Crystal  Space group  Case  expt.  Method  Remark  Result
CuAgGa2O4  P3m1  2 + 2 superlattice  -  MACE-MPA-0 (machine-learned potential)  -  formation energy -1.12 eV/atom
tetragonal CoNiSi4  P4/mmm, No. 123  -  -  DFT (PBEsol)  -  lattice parameter a 3.784 angstrom; unit cell dimension c 5.334 angstrom; density 5.000 g/cc; mean NN distance 2.307 angstrom; average distance from Si to its 10 nearest neighbors 2.530 angstrom
monoclinic Ga3P2As  Cm, No. 8  -  -  PBEsol+D3  -  formation energy -0.35 eV/atom
Ce2TeI2  -  free-standing 2D crystal, 2L, parallel orientation, I eclipsing I  -  LDA (VWN)  -  electronic density of states near the Fermi level (within about 0.2 eV) 3.394 states/eV per atom; DOS spin polarization near E_F 82.98 %; largest single-site spin moment (m_max) 1.008 μB
PtSe2  -  free-standing 2D crystal, double layer, interlayer rotation 180°, Se over a subsurface Se site  -  DFT-LDA  -  theoretical band gap 0.40 eV
tetragonal MoWGe2Si2  P4mm, No. 99  superlattice, 1/1 stacking  -  AM05  -  electronic density of states near the Fermi level (within about 0.4 eV) 0.205 states/eV per atom
PdPtGe2  Pmc21  1 + 1 superlattice  -  MACE-MPA-0 (machine-learned potential)  -  compression modulus 128 GPa
WMoSe2S2  P3m1  2 + 2 superlattice  -  PBE+D3(BJ)  -  ω_max(Γ) of the simulation cell 438.0 cm^-1
tetragonal InGaPAs  P-4m2, No. 115  superlattice, 2/2 stacking  -  r2SCAN meta-GGA  -  density 4.987 g/cc; mean NN distance 2.475 angstrom; lattice parameter a 4.078 angstrom; unit cell dimension c 11.63 angstrom; average distance from In to its 4 nearest neighbors 2.573 angstrom; average distance from Ga to its 4 nearest neighbors 2.440 angstrom
tetragonal NiPtAg2Cu4  P4/mmm, No. 123  superlattice, 1/1 stacking  -  DFT (PBEsol)  -  electronic density of states near the Fermi level (within about 0.4 eV) 0.412 states/eV per atom
hexagonal HfSi2C3  P63mc, No. 186  -  -  SCAN  -  formation energy -0.18 eV/atom
orthorhombic VCrS4  P2221, No. 17  superlattice, 2/2 stacking  -  MACE-MPA-0 (machine-learned potential)  -  compression modulus 18 GPa
Bi2Te3  -  free-standing 2D crystal, 2L, θ = 180°, Te atop Bi  -  HSE06 hybrid DFT  -  theoretical band gap 0.97 eV
trigonal Nb2TiMoN4  P-3m1, No. 164  superlattice, 2/2 stacking  -  DFT (PBE)  -  density 7.668 g/cc; mean NN distance 2.184 angstrom; lattice parameter a 2.915 angstrom; unit cell dimension c 22.70 angstrom; average distance from Mo to its 6 nearest neighbors 2.194 angstrom; average distance from Ti to its 6 nearest neighbors 2.147 angstrom
trigonal YAlN2  P3m1, No. 156  -  -  DFT (PBEsol)  -  theoretical band gap 1.76 eV
α-FeSO4  -  -  ordered moment 4.1 μB (CrVO4 type, for Fe)  TPSS  -  largest single-site spin moment (m_max) 3.626 μB
GaSe  -  sheet, two layers, turned 180°, Se over Se  -  PBE+D3(BJ)  -  interlayer binding energy of the bilayer 0.197 J/m²
TaS2  -  free-standing 2D crystal, bilayer, 180° twist, S above a hollow site  -  DFT-LDA  -  electron work function 6.20 eV
BaLaSi4  P6/mmm  -  -  PET-OMAD-S (machine-learned potential)  -  mean atomic volume 22.6 Å3/atom
PtO2  -  free-standing 2D crystal  -  HSE06@PBE  -  CBM depth below vacuum 4.95 eV
tetragonal SnTiSe4  I-4, No. 82  -  -  DFT (PBE)  -  conduction-band effective mass 0.64 m0
trigonal ordered Al0.5Ga0.5Sb  P3m1, No. 156  -  -  DFT (PBEsol)  -  mean atomic volume 28.9 Å3/atom
CuAu-ordered Ga2AsSb  P-4m2  -  -  PBE+D3(BJ)  -  mean atomic volume 26.2 Å3/atom
orthorhombic VNbAsP  Imm2, No. 44  -  -  r2SCAN meta-GGA  doubtful: it includes the strain energy of another functional's geometry  formation energy -0.81 eV/atom